r2SCAN+rVV10 gives the band of the O-H stretch of weakly hydrogen-bonded OH bonded to Si (the higher in wavenumber of 2 such; one mode per cell) at the reacting site before the step O-MoCl4* + H2O → O-MoCl3(OH)* + HCl (earlier: MoCl5 binds at O-H and loses Cl as HCl) on α-cristobalite SiO2(101) with 4.9 single silanols per nm² (1.6 nm² cell) a mean length of the stretching bonds of 0.969 Å, a Cartesian force constant between the bond's two atoms (along the bond) of 47.0 eV/Å² and a hydrogen-bond length from H to O of 2.28 Å.